First-principles data

compound; symmetry; system; functional; remark; result
amorphous oxide of In and Zn in the atomic ratio 1:3; -; "Zn atom (bonded to 4 O; 3.31 Å from the defect) at an O vacancy with one H 3.4 Å away (charge -1; as H on metal; the missing O was bonded to 3 In and 1 Zn; the metals nearest to the vacant site are In at 1.7 Å, Zn at 2.0 Å, Zn at 2.2 Å, Zn at 2.7 Å and Zn at 3.0 Å)"; r2SCAN meta-GGA; "not checked against measurements; a learned potential made the glass; it may ionize in a larger cell; metals trap two of the electrons, and in HSE06 such forms are almost never as stable as charge +1; without the cell's charged background, about 0.2 eV higher per unit of positive charge; with the core hole its sign may differ"; "initial-state ΔBE(Zn 1s) vs. the Zn mean in the defect-free film -0.12 eV; defect-induced initial-state shift in the Zn 1s binding energy of the same atom -0.09 eV"
cubic Y2O3; Ia-3; interstitial tantalum atom, in the lowest form on its migration path; r2SCAN meta-GGA; "the supercell may bias an open shell's anisotropy; not checked against measurements"; "minimum principal component of the elastic dipole tensor, charge state +2, Fermi level at the valence band maximum (positive for expansion) 10.9 eV; intermediate principal double-force moment of the defect (elastic dipole, positive = expansive), charge +2, Fermi level at the top of the valence band 10.9 eV; P1 in the +2 charge state for EF = Ev (elastic dipole principal values ordered P1 ≥ P2 ≥ P3, positive for dilatation of the crystal) 15.1 eV"
free-standing (101) slab of polar orthorhombic (Pca21) Hf0.5Zr0.5O2 with 8 cation layers; -; polar axis c, Hf and Zr in alternate planes, with 1 × (F⁻ added on the positive face and O replaced by F on the negative face) per 37 Å² cell; one-shot HSE06 on r2SCAN+rVV10 orbitals and geometries; "not checked against measurements; the bare film is only metastable"; "reaction energy per pair of surface charges added to the bare film, consuming HF and releasing H2O (negative = favorable) -3.841 eV; change in ionization potential relative to the bare film (from the bulk VBM, averaged over both surfaces) 0.62 eV"
amorphous Ga-Zn oxide (Ga:Zn = 2:1); -; 24 Zn atoms, defect-free, quenched sample 8; r2SCAN meta-GGA; "not checked against measurements; a learned potential made the glass"; "initial-state Zn 1s XPS shift (std. dev. over atoms) 0.38 eV; lowest Zn 1s core-electron binding energy (CEBE) shift from the site average in the initial-state picture -0.59 eV; ΔBE_max(Zn 1s) (initial-state approximation, referenced to the site average) 0.78 eV"